r2SCAN+rVV10 predicts that a barium titanate(10-10) slab in #194 has an ionization potential of 4.37 eV.
r2SCAN+rVV10 gives a beta-hafnium nitride chloride(0001) slab an ionization potential of 6.86 eV.
r2SCAN+rVV10 gives a BaPb(OH)4(001) slab in #3 an ionization potential of 4.32 eV.
r2SCAN+rVV10 gives a Cs2YbI2Br2(001) slab in #139 an ionization potential of 2.07 eV.
r2SCAN+rVV10 predicts that a RaHfS3(211) slab in #221 has an ionization potential of 6.18 eV.
r2SCAN predicts that a LiSrSF(102) slab in #129 has an ionization potential of 4.56 eV.
r2SCAN+rVV10 predicts that the (01-12) surface of delafossite AgInO2 in R-3m has an ionization potential of 5.53 eV.
r2SCAN+rVV10 predicts that a KLaBe4N4(001) slab in #125 has an ionization potential of 1.42 eV.
r2SCAN+rVV10 gives a BaAlSiH(11-20) slab in #156 an ionization potential of 3.75 eV.
r2SCAN predicts that a cubic antiperovskite Ca3GeO(110) slab in #221 has an ionization potential of 1.80 eV.
r2SCAN gives the (0001) surface of Ca2Si in P63/mmc an ionization potential of 2.37 eV.
r2SCAN+D4 predicts that an aluminum oxybromide(001) slab in #59 has an ionization potential of 6.86 eV.
r2SCAN+rVV10 gives a ZnMo2S7(001) slab in #113 an ionization potential of 6.75 eV.
r2SCAN predicts that a RhTaO4(100) slab in #109 has an ionization potential of 6.36 eV.
r2SCAN+rVV10 predicts that a CsBaAs(110) slab in #216 has an ionization potential of 2.51 eV.
r2SCAN+rVV10 predicts that a BaCd2Sb2(01-11) slab in #164 has an ionization potential of 3.89 eV.